Relaxed structures from a DFT study of O on As's site at the Al core of the 90° Shockley partial in AlAs (F-43m)

They can include metastable forms and reference structures, such as a clean host or a free molecule. Learned potentials proposed many of the starting structures, and made any amorphous part.

The defect in the dipole's cell (Al288As287O, net moment 1 μB), relaxed in r2SCAN:
576
Lattice="19.6482 -19.728 0.0167 22.0094 19.728 -0.0284 0 0 16.0645" pbc="T T T"
As 20.455 -16.844 0.024
Al 22.74 -15.996 0.031
As 15.683 -13.555 0.023
As 22.634 -13.539 0.016
Al 18.008 -12.73 0.021
Al 24.915 -12.667 0.012
As 10.992 -10.28 0.034
As 17.978 -10.265 0.014
As 24.896 -10.224 0.004
Al 13.326 -9.435 0.008
Al 20.3 -9.442 0.009
As 20.339 -6.98 0.006
Al 22.659 -6.151 0.001
Al 29.547 -6.21 0.012
Al 15.719 -6.146 0.003
As 36.294 -3.79 -0.001
As 15.844 -3.688 -0.001
As 29.614 -3.745 0.002
Al 18.204 -2.864 -0.001
As 3.607 -0.376 0.014
Al 1.219 0.44 0.005
As 35.488 2.83 0.025
As 21.177 2.881 -0.009
Al 16.648 3.745 -0.005
Al 23.511 3.714 -0.012
Al 37.811 3.709 0.005
As 30.652 6.108 0.035
As 16.734 6.19 0
As 23.625 6.174 -0.003
Al 19.034 7.003 -0.002
Al 25.958 6.981 0.003
Al 32.992 6.956 0.011
As 25.995 9.448 0.005
As 19.064 9.458 0.006
Al 14.456 10.221 0.02
Al 21.367 10.288 0.001
Al 28.324 10.256 0.015
As 28.302 12.728 0.01
As 21.341 12.751 0.002
Al 16.728 13.491 -0.001
Al 23.649 13.58 0.005
As 23.563 16.045 -0.009
Al 18.903 16.834 -0.008
Al 8.634 -6.225 0.056
As 8.574 -3.76 0.117
Al 3.861 -2.832 0.057
Al 30.643 3.621 0.079
As 14.436 12.667 0.06
Al 31.936 -3.017 0.2
Al 13.879 0.58 0.212
As 32.497 -0.61 0.705
Al 11.52 0.57 1.342
As 34.781 -0.613 1.777
As 12.252 -3.577 1.867
As 28.829 -0.472 1.909
Al 24.36 0.429 1.926
As 10.937 2.918 1.914
As 16.991 -16.845 2.031
Al 19.299 -16.013 2.033
As 19.176 -13.555 2.025
As 26.059 -13.523 1.989
Al 14.478 -12.766 2.032
Al 21.482 -12.724 2.024
As 14.475 -10.28 2.024
As 21.45 -10.266 2.016
As 28.335 -10.276 1.993
Al 30.652 -9.524 2.003
Al 16.812 -9.446 2.023
Al 23.755 -9.434 2.016
As 30.646 -7.092 2.006
As 16.853 -6.975 2.024
As 23.787 -6.979 2.008
Al 19.191 -6.154 2.015
Al 26.099 -6.178 2.001
Al 12.199 -6.067 1.961
As 19.323 -3.691 2.016
As 26.194 -3.717 1.99
Al 35.159 -3.044 2.023
Al 21.664 -2.854 1.998
Al 28.505 -2.933 1.998
Al 14.694 -2.809 1.986
As 15.208 -0.403 2.039
As 22.002 -0.403 1.98
As 7.011 -0.316 2.021
Al 17.498 0.417 2.021
Al 39.367 0.432 1.986
As 4.209 2.869 2.018
As 17.742 2.874 2.002
As 24.683 2.879 1.985
Al 34.203 3.574 2.028
Al 20.049 3.709 2.003
Al 27.057 3.672 1.994
Al 6.463 3.758 1.964
Al 13.208 3.785 1.968
As 27.136 6.144 2.006
As 34.15 6.074 2.014
As 13.282 6.221 2
As 20.163 6.169 2.007
Al 29.484 6.949 2.047
Al 8.708 7.013 1.955
Al 15.591 6.987 2.009
Al 22.476 6.998 2.008
As 15.609 9.431 2.025
As 29.514 9.438 2.026
As 22.516 9.461 2.012
Al 17.904 10.26 2.016
Al 24.835 10.281 2.015
As 17.873 12.715 2.021
As 24.813 12.748 2.014
Al 20.164 13.555 2.01
Al 27.132 13.574 2.025
As 20.061 16.015 2.002
Al 22.349 16.86 1.997
As 22.065 19.319 1.97
Al 9.834 -9.433 2.053
As 9.86 -6.942 2.062
Al 32.939 -6.31 2.11
As 5.034 -3.688 2.059
Al 7.325 -2.768 2.085
Al 4.647 0.426 2.09
As 31.764 2.779 2.136
As 32.9 -3.877 2.236
Al 31.07 0.402 2.412
As 11.765 -0.388 3.67
Al 11.191 -2.756 3.935
As 38.149 -0.42 3.937
Al 27.702 0.404 3.886
Al 35.752 0.404 3.936
Al 9.844 3.781 3.946
As 20.44 -16.852 4.044
Al 22.733 -16.016 4.044
As 15.678 -13.57 4.034
As 22.625 -13.561 4.03
Al 18.003 -12.74 4.031
Al 24.924 -12.742 4.018
As 17.978 -10.276 4.026
As 24.883 -10.29 4.016
Al 27.186 -9.492 4.005
Al 13.317 -9.406 4.024
Al 20.298 -9.449 4.023
As 27.183 -7.054 4.008
As 20.339 -6.988 4.018
As 13.337 -6.912 4.003
Al 29.501 -6.341 4.014
Al 22.655 -6.154 4.013
Al 15.697 -6.12 4.029
Al 8.677 -6.009 4.046
As 29.491 -3.924 3.988
As 15.792 -3.651 4.035
As 22.779 -3.695 4.004
As 8.704 -3.481 4.045
Al 25.099 -2.875 3.995
Al 18.176 -2.848 4.02
As 3.449 -0.427 4.041
As 25.39 -0.419 3.968
Al 1.13 0.424 4.025
Al 14.061 0.4 4.034
Al 20.892 0.426 4.017
As 28.208 2.833 4.023
As 14.302 2.868 3.964
As 21.191 2.879 4.006
As 35.458 2.851 4.019
As 7.542 3.012 3.993
Al 16.603 3.692 4.005
Al 23.526 3.708 3.999
Al 37.797 3.693 4.003
As 9.849 6.226 3.956
As 16.709 6.15 4.017
As 23.64 6.173 4.009
Al 32.993 6.943 4.032
Al 12.147 7.013 4.004
Al 19.013 6.978 4.015
Al 25.974 6.991 4.014
As 12.148 9.448 4.01
As 19.046 9.436 4.022
As 26.021 9.466 4.017
Al 14.462 10.21 4.041
Al 21.349 10.27 4.02
Al 28.353 10.305 4.028
As 21.314 12.73 4.02
As 28.363 12.795 4.021
Al 16.721 13.512 4.037
Al 23.619 13.554 4.019
As 23.501 16.012 4.012
Al 18.886 16.852 4.002
As 10.996 -10.291 4.053
As 36.283 -3.76 4.064
Al 3.789 -2.877 4.053
As 18.542 -0.403 4.067
Al 30.622 3.621 4.136
As 30.645 6.105 4.077
As 14.45 12.643 4.081
Al 31.707 -3.05 4.233
Al 8.033 0.616 4.209
As 31.183 -0.629 4.704
Al 10.332 0.604 5.369
As 28.888 -0.63 5.758
As 10.957 2.932 5.934
As 16.956 -16.855 6.045
Al 19.27 -16.025 6.047
As 19.162 -13.564 6.043
As 26.059 -13.532 6.039
Al 14.513 -12.731 6.045
Al 21.473 -12.739 6.038
As 14.492 -10.256 6.028
As 21.439 -10.28 6.032
As 28.334 -10.278 6.013
Al 23.747 -9.457 6.021
Al 30.646 -9.504 6.036
Al 16.825 -9.44 6.033
As 30.639 -7.07 6.044
As 16.866 -6.976 6.023
As 23.769 -7.002 6.021
As 9.838 -6.91 6.048
Al 19.2 -6.154 6.024
Al 26.081 -6.214 6.018
Al 12.186 -6.061 6.029
As 26.149 -3.761 6.009
As 5.015 -3.708 6.039
As 19.331 -3.695 6.017
As 12.239 -3.572 6.027
Al 28.464 -3.049 5.989
Al 21.669 -2.858 6.015
Al 7.317 -2.797 6.045
As 34.811 -0.458 5.985
As 22.01 -0.409 6.02
Al 24.338 0.438 5.997
Al 39.298 0.417 5.979
As 4.206 2.872 6.037
As 17.726 2.869 6.016
As 24.669 2.887 6.014
Al 6.475 3.746 6.038
Al 13.246 3.728 5.981
Al 20.044 3.697 6.012
Al 27.03 3.693 6.013
As 34.2 6.146 6.036
As 13.28 6.179 6
As 20.161 6.16 6.021
As 27.129 6.16 6.027
Al 8.709 7.007 5.976
Al 15.583 6.977 6.028
Al 22.476 6.987 6.018
As 15.603 9.423 6.049
As 22.514 9.45 6.024
As 29.51 9.453 6.041
Al 17.899 10.252 6.031
Al 24.832 10.269 6.024
As 17.868 12.704 6.04
As 24.802 12.733 6.021
Al 20.153 13.558 6.026
Al 27.118 13.564 6.02
As 20.037 16.019 6.018
Al 22.323 16.857 6.017
As 22.01 19.315 5.998
Al 9.827 -9.411 6.051
Al 32.941 -6.292 6.097
Al 35.114 -2.919 6.058
Al 14.654 -2.79 6.062
As 6.766 -0.393 6.113
Al 4.488 0.414 6.08
Al 17.352 0.423 6.068
As 31.939 2.835 6.145
Al 34.28 3.676 6.066
Al 29.475 6.97 6.066
As 32.9 -3.86 6.17
As 14.963 -0.344 6.181
Al 32.529 0.435 6.425
As 10.189 -0.406 7.678
Al 10.833 -2.777 7.942
As 25.547 -0.416 7.942
Al 27.947 0.404 7.9
Al 9.865 3.774 7.947
As 22.626 -13.559 8.045
Al 24.915 -12.704 8.032
As 17.976 -10.27 8.045
As 24.889 -10.257 8.031
Al 27.2 -9.467 8.023
Al 13.325 -9.433 8.04
Al 20.297 -9.444 8.04
As 13.366 -6.956 8.012
As 20.336 -6.981 8.036
As 27.211 -7.019 8.029
Al 22.656 -6.152 8.029
Al 29.52 -6.242 8.047
Al 15.717 -6.147 8.033
As 29.562 -3.795 8.034
As 15.845 -3.689 8.024
As 22.785 -3.689 8.024
Al 3.811 -2.866 8.045
Al 18.205 -2.864 8.03
Al 25.112 -2.862 8.014
As 18.546 -0.419 8.031
As 38.273 -0.422 8.025
Al 20.874 0.427 8.014
Al 35.921 0.359 8.031
As 28.244 2.849 7.997
As 7.611 2.878 8.031
As 21.179 2.879 8.025
As 14.383 3.014 8.015
Al 23.515 3.711 8.022
Al 37.793 3.696 8.041
Al 16.669 3.761 8.028
As 9.845 6.215 7.979
As 16.743 6.202 8.036
As 23.628 6.171 8.031
Al 12.153 6.989 8.007
Al 19.04 7.008 8.031
Al 25.961 6.979 8.037
Al 32.993 6.952 8.047
As 12.153 9.427 8.017
As 25.998 9.446 8.037
As 19.061 9.46 8.039
Al 21.362 10.285 8.031
Al 28.326 10.266 8.049
As 21.324 12.744 8.032
As 28.301 12.735 8.034
Al 16.712 13.522 8.042
Al 23.629 13.565 8.027
As 23.517 16.024 8.022
Al 18.881 16.846 8.033
As 20.429 -16.855 8.054
Al 22.72 -16.019 8.052
As 15.681 -13.564 8.056
Al 18.003 -12.736 8.054
As 10.993 -10.281 8.058
Al 8.605 -6.125 8.056
As 36.266 -3.758 8.056
As 8.514 -3.662 8.068
As 3.453 -0.421 8.121
Al 1.117 0.419 8.064
Al 7.918 0.41 8.142
As 35.477 2.819 8.059
Al 30.645 3.614 8.119
As 30.652 6.104 8.07
Al 14.454 10.232 8.056
As 14.428 12.676 8.099
Al 31.856 -3.009 8.207
Al 13.946 0.617 8.281
As 32.258 -0.64 8.574
Al 11.612 0.625 9.375
As 12.262 -3.575 9.89
As 10.95 2.948 9.949
As 26.059 -13.523 10.028
Al 21.481 -12.728 10.05
As 21.447 -10.269 10.045
As 28.338 -10.276 10.027
Al 30.654 -9.518 10.039
Al 23.752 -9.436 10.036
As 30.65 -7.086 10.041
As 23.781 -6.982 10.036
As 9.858 -6.931 10.04
Al 19.192 -6.155 10.046
Al 26.093 -6.183 10.033
Al 12.203 -6.063 9.991
As 19.325 -3.692 10.047
As 26.184 -3.723 10.027
Al 21.666 -2.855 10.031
Al 28.492 -2.936 10.033
Al 14.705 -2.818 10.015
As 28.8 -0.477 9.982
As 34.768 -0.518 9.977
As 22.006 -0.404 10.014
Al 24.364 0.426 9.959
Al 39.375 0.426 10.046
As 4.212 2.868 10.037
As 17.745 2.872 10.038
As 24.686 2.877 10.02
Al 20.052 3.708 10.038
Al 27.06 3.669 10.027
Al 6.467 3.758 10.009
Al 13.217 3.807 9.999
As 27.138 6.143 10.04
As 34.153 6.063 10.047
As 13.288 6.239 10.033
As 20.166 6.168 10.04
Al 8.708 7.012 9.989
Al 15.596 6.999 10.043
Al 22.478 6.999 10.039
As 22.518 9.462 10.042
Al 17.906 10.269 10.047
Al 24.835 10.284 10.042
As 17.873 12.723 10.05
As 24.812 12.751 10.039
Al 20.164 13.563 10.042
Al 27.13 13.58 10.038
As 20.061 16.02 10.036
Al 22.349 16.863 10.035
As 16.986 -16.849 10.069
Al 19.292 -16.017 10.068
As 19.175 -13.558 10.059
Al 14.477 -12.771 10.064
As 14.476 -10.283 10.053
Al 9.833 -9.428 10.068
Al 16.812 -9.449 10.054
As 16.854 -6.978 10.053
Al 32.935 -6.265 10.141
As 5.03 -3.683 10.059
Al 35.153 -2.92 10.078
Al 7.325 -2.775 10.091
As 15.212 -0.416 10.113
Al 4.654 0.425 10.098
Al 17.5 0.413 10.071
Al 34.214 3.553 10.072
Al 29.488 6.944 10.082
As 15.611 9.441 10.059
As 29.515 9.437 10.057
As 22.074 19.321 10.072
As 32.901 -3.831 10.242
As 31.774 2.757 10.167
As 7.023 -0.332 10.354
Al 31.073 0.373 10.409
As 11.649 -0.343 11.719
Al 27.681 0.411 11.935
Al 35.889 0.402 11.944
Al 24.918 -12.706 12.035
As 24.882 -10.262 12.042
Al 27.191 -9.482 12.035
As 20.34 -6.987 12.05
As 27.188 -7.045 12.041
As 13.34 -6.916 12.031
Al 29.506 -6.33 12.044
Al 22.656 -6.154 12.044
As 29.5 -3.913 12.023
As 22.778 -3.696 12.04
As 8.764 -3.546 12.011
Al 25.098 -2.877 12.033
Al 3.839 -2.829 12.049
Al 11.245 -2.747 11.963
As 25.377 -0.421 12.011
As 38.251 -0.415 12.039
As 14.294 2.868 11.994
As 21.192 2.88 12.041
Al 16.599 3.691 12.036
Al 23.527 3.71 12.031
Al 37.807 3.704 12.042
Al 9.835 3.766 11.984
As 9.842 6.214 11.993
As 16.71 6.15 12.049
As 23.64 6.176 12.042
Al 12.142 7.01 12.037
Al 19.015 6.981 12.045
Al 25.973 6.993 12.044
As 12.148 9.448 12.046
As 19.054 9.44 12.049
As 26.02 9.471 12.047
Al 21.357 10.281 12.049
As 21.333 12.745 12.049
As 28.364 12.796 12.044
Al 23.639 13.578 12.043
As 23.548 16.043 12.046
Al 18.907 16.857 12.045
As 20.458 -16.845 12.077
Al 22.748 -16.003 12.065
As 15.687 -13.561 12.067
As 22.63 -13.55 12.058
Al 18.009 -12.733 12.063
As 10.995 -10.292 12.072
As 17.981 -10.271 12.058
Al 13.318 -9.411 12.053
Al 20.301 -9.446 12.053
Al 8.704 -6.089 12.053
Al 15.701 -6.126 12.061
As 36.301 -3.756 12.077
As 15.8 -3.66 12.065
Al 18.182 -2.851 12.053
As 18.552 -0.407 12.107
Al 1.228 0.441 12.096
Al 13.996 0.405 12.071
Al 20.898 0.426 12.052
As 28.209 2.834 12.06
As 35.485 2.849 12.067
As 7.52 3 12.056
As 30.65 6.09 12.11
Al 32.995 6.94 12.056
Al 14.46 10.221 12.071
Al 28.353 10.299 12.058
As 14.451 12.658 12.105
Al 16.726 13.521 12.065
As 3.61 -0.37 12.163
Al 30.633 3.599 12.163
Al 31.721 -3.037 12.252
Al 7.75 0.613 12.671
As 31.213 -0.618 12.774
Al 10.224 0.573 13.485
As 28.899 -0.615 13.793
As 28.347 -10.255 14.046
As 26.165 -3.753 14.046
Al 28.48 -3.032 14.019
Al 21.669 -2.86 14.05
As 34.874 -0.466 13.972
Al 24.328 0.442 14.032
Al 39.39 0.437 14.029
As 10.938 2.899 13.969
As 17.72 2.87 14.049
As 24.667 2.89 14.047
Al 13.23 3.711 14.012
Al 20.042 3.701 14.045
Al 27.027 3.7 14.041
As 13.271 6.165 14.032
Al 8.725 7.033 14.01
Al 22.479 6.998 14.049
As 22.088 19.325 14.048
As 16.982 -16.843 14.084
Al 19.294 -16.012 14.082
As 19.172 -13.553 14.075
As 26.059 -13.436 14.067
Al 14.516 -12.727 14.073
Al 21.481 -12.729 14.069
As 14.492 -10.254 14.06
As 21.444 -10.271 14.064
Al 30.657 -9.488 14.07
Al 9.835 -9.436 14.08
Al 16.827 -9.439 14.065
Al 23.749 -9.441 14.054
As 30.652 -7.052 14.074
As 16.867 -6.976 14.058
As 23.775 -6.99 14.055
As 9.851 -6.94 14.08
Al 32.954 -6.281 14.127
Al 19.202 -6.156 14.058
Al 26.089 -6.204 14.051
Al 12.198 -6.074 14.06
As 19.332 -3.698 14.052
As 5.077 -3.63 14.073
As 12.256 -3.578 14.057
Al 7.495 -3.347 14.067
Al 35.151 -2.929 14.068
Al 14.671 -2.795 14.093
As 22.009 -0.412 14.056
Al 17.345 0.424 14.095
Al 4.816 0.534 14.134
As 4.235 2.932 14.07
Al 34.297 3.685 14.087
Al 6.476 3.872 14.058
As 20.163 6.166 14.052
As 27.127 6.165 14.059
As 34.201 6.154 14.068
Al 15.576 6.971 14.057
Al 29.476 6.965 14.092
As 15.604 9.42 14.075
As 29.511 9.449 14.071
As 22.525 9.466 14.055
Al 17.904 10.246 14.059
Al 24.846 10.288 14.055
As 17.885 12.697 14.06
As 24.826 12.768 14.053
Al 20.17 13.558 14.058
Al 27.153 13.576 14.055
As 20.074 16.018 14.051
Al 22.361 16.868 14.053
As 32.925 -3.843 14.196
As 14.947 -0.348 14.195
O 6.627 0.237 14.195
As 31.958 2.823 14.19
Al 32.635 0.44 14.468
As 10.021 -0.458 15.717
Al 7.674 0.442 15.772
Al 27.93 0.417 15.915
As 13.368 -6.958 16.048
Al 25.114 -2.859 16.045
Al 10.859 -2.791 15.968
As 25.541 -0.412 15.973
As 38.301 -0.429 16.037
Al 20.871 0.429 16.043
Al 35.985 0.392 15.952
As 7.585 2.909 16.013
As 28.24 2.858 16.025
As 14.358 2.981 16.045
Al 9.859 3.76 15.977
As 9.842 6.205 16.012
Al 12.149 6.981 16.04
As 12.154 9.42 16.048
Al 27.212 -9.444 16.055
As 27.234 -6.991 16.061
As 22.788 -3.689 16.059
As 18.547 -0.419 16.053
